DFT results

Task: estimate the RPBE result for cubic SrF2 (Fm-3m, #225) (CaF2-type, under uniaxial tensile stress along [100]) (remark: the same calculation in r2SCAN missed its lab check; in r2SCAN an instability sets in before the peak).
Answer: ideal tensile strength (first peak of the true stress) 26.5 GPa

Task: estimate the DFT (r2SCAN) result for Y2O3 (Ia-3) (bixbyite-type structure, in tension along [110], other stresses relaxed) (remark: this method missed its lab check).
Answer: ideal tensile strength (first peak of the true stress) 19.0 GPa and ratio of the ideal strength to the Young's modulus 0.107

Task: estimate the HSE06 on r2SCAN geometries result for hexagonal ZnS (P63mc, #186) (wurtzite-type, stretched along [2-1-10] with transverse and shear stresses relaxed to zero) (remark: the same calculation in r2SCAN missed its lab check).
Answer: ideal tensile strength (estimated at r2SCAN's peak strain) 11.8 GPa

Task: estimate the DFT (PBEsol) result for an ordered alloy with Hf on 1 of 16 W sites in W (Im-3m) (neutral W15Hf cell of symmetry Pm-3m, in tension along [100], other stresses relaxed) (remark: not checked against measurements; earlier instabilities weren't tested).
Answer: ideal tensile strength (first peak of the true stress) 29.3 GPa and engineering tensile strain at the peak stress 15 %

Q: What does DFT (r2SCAN) give for cubic BaF2 (Fm-3m, #225) (CaF2-type, under uniaxial tensile stress along [110]) (remark: this method missed its lab check; in r2SCAN an instability sets in before the peak)?
A: The ideal tensile strength (first peak of the true stress) is 9.27 GPa and the ratio of the ideal strength to the Young's modulus is 0.136.

Task: estimate the HSE06 on r2SCAN geometries result for an ordered alloy with Al on 1 of 8 Ga sites in GaN (P63mc) (wurtzite structure, neutral Ga7AlN8 cell of symmetry P3m1, in tension along [0001], other stresses relaxed) (remark: not checked against measurements; earlier instabilities weren't tested).
Answer: ideal tensile strength (estimated at r2SCAN's peak strain) 35.7 GPa

Q: What does DFT (PBEsol) give for cubic RhAl (Pm-3m, #221) (tensile loading in the [100] direction, uniaxial stress state) (remark: the same calculation in r2SCAN missed its lab check; in r2SCAN an instability sets in before the peak)?
A: The ideal tensile strength (first peak of the true stress) is 43.9 GPa.